{"compound": "Heusler Co2FeSn", "space_group": "Fm-3m", "method": "HSE06", "density of states within about 0.2 eV of the Fermi energy [states/eV per atom]": 0.159, "DOS spin polarization near E_F [%]": 46.22, "largest atomic spin magnetic moment [Bohr magnetons]": 3.362}
{"compound": "W4Ru", "space_group": "I4/m, tetragonal", "method": "r²SCAN", "density of states within about 0.2 eV of the Fermi energy [states/eV per atom]": 0.793, "direction-averaged ω_p [eV]": 5.836, "ab-plane unscreened plasma frequency [eV]": 5.455, "unscreened plasma frequency along c [eV]": 6.530, "mean ρ_0 × λ over crystal directions [10⁻¹⁶ Ω m²]": 7.667, "in-plane ρλ product [10⁻¹⁶ Ω m²]": 8.838}
{"compound": "HfPdNiGa", "space_group": "F-43m", "method": "GGA-PBEsol", "density of states within about 0.2 eV of the Fermi energy [states/eV per atom]": 0.635, "Fermi-surface average of v_F [10⁵ m/s]": 3.979}
{"compound": "Hf2CrIn", "space_group": "P4/mmm, tetragonal", "system": "+2.4% uniaxial strain along [100], other dimensions held", "method": "HSE06", "density of states within about 0.2 eV of the Fermi energy [states/eV per atom]": 0.366, "Fermi-surface average of v_F [10⁵ m/s]": 4.590, "strain energy per atom [meV per atom]": 7.541, "uniaxial tensile stress (negative in compression) [GPa]": 5.073}
{"compound": "Zr2AuZn", "space_group": "I4/mmm", "method": "HSE12", "density of states within about 0.2 eV of the Fermi energy [states/eV per atom]": 0.807, "Fermi-surface average of v_F [10⁵ m/s]": 5.185}
{"compound": "Sc3Pd2Mg", "space_group": "P4/mmm", "method": "r²SCAN+rVV10", "density of states within about 0.2 eV of the Fermi energy [states/eV per atom]": 0.635}
{"compound": "Pd2PtAl3", "space_group": "P4/mmm, tetragonal", "method": "HSE06", "density of states within about 0.2 eV of the Fermi energy [states/eV per atom]": 0.257, "G_VRH [GPa]": 53.07, "E_Hill [GPa]": 144.7, "single-crystal elastic constant C11 [GPa]": 207.4, "single-crystal elastic constant C12 [GPa]": 166.6, "single-crystal elastic constant C13 [GPa]": 154.5}
{"compound": "CaLaNi2Si4", "space_group": "Amm2, orthorhombic", "method": "GGA-PBEsol", "density of states within about 0.2 eV of the Fermi energy [states/eV per atom]": 0.422, "G_VRH [GPa]": 65.05, "E_Hill [GPa]": 163.2, "ν_H": 0.254, "longitudinal sound velocity v_l (polycrystalline) [km/s]": 6.285, "polycrystalline shear wave velocity [km/s]": 3.608}
{"compound": "Y4AsP2Te", "space_group": "Cmmm", "method": "GGA-PBEsol", "density of states within about 0.2 eV of the Fermi energy [states/eV per atom]": 0.215, "G_VRH [GPa]": 55.05, "E_Hill [GPa]": 135.6, "ν_H": 0.232, "longitudinal sound velocity v_l (polycrystalline) [km/s]": 5.414, "polycrystalline shear wave velocity [km/s]": 3.199}
{"compound": "TaRhNiCu", "space_group": "I-4m2, tetragonal", "method": "optB88-vdW", "density of states within about 0.2 eV of the Fermi energy [states/eV per atom]": 0.465, "Fermi-surface average of v_F [10⁵ m/s]": 4.596}
{"compound": "La3Zn", "space_group": "P4/mmm, tetragonal", "method": "GGA-PBEsol", "density of states within about 0.2 eV of the Fermi energy [states/eV per atom]": 1.212, "Fermi-surface average of v_F [10⁵ m/s]": 3.427, "direction-averaged ω_p [eV]": 4.330, "ab-plane unscreened plasma frequency [eV]": 4.544, "unscreened plasma frequency along c [eV]": 3.865, "mean ρ_0 × λ over crystal directions [10⁻¹⁶ Ω m²]": 11.76}
{"compound": "TaNi2Ag", "space_group": "P4/mmm", "system": "on the lattice of VNi2Ag", "method": "r²SCAN", "density of states within about 0.2 eV of the Fermi energy [states/eV per atom]": 0.650}
{"compound": "Ta3Ru", "space_group": "Fm-3m, cubic", "method": "HSE06", "density of states within about 0.2 eV of the Fermi energy [states/eV per atom]": 0.520, "Fermi-surface average of v_F [10⁵ m/s]": 5.377}
{"compound": "Au5Ag", "space_group": "P-62m, hexagonal", "system": "+2.25% shear strain between [0001] and [11-20]", "method": "HSE06", "density of states within about 0.2 eV of the Fermi energy [states/eV per atom]": 0.239, "strain energy per atom [meV per atom]": 0.750, "τ_shear [GPa]": 0.577}
{"compound": "ZnY3N", "space_group": "Pm-3m, cubic", "method": "r²SCAN", "density of states within about 0.2 eV of the Fermi energy [states/eV per atom]": 0.713, "G_VRH [GPa]": 65.33, "E_Hill [GPa]": 156.7, "single-crystal elastic constant C11 [GPa]": 180.1, "single-crystal elastic constant C12 [GPa]": 40.28, "single-crystal elastic constant C44 [GPa]": 62.45}
{"compound": "HfTa2", "space_group": "P-62m, hexagonal", "method": "r²SCAN+rVV10", "density of states within about 0.2 eV of the Fermi energy [states/eV per atom]": 1.348}